DFT results

We ran mBEEF on MgCd2Sc6Pb3 [C2/m] and found that its volume is 22.9 Å³ per atom.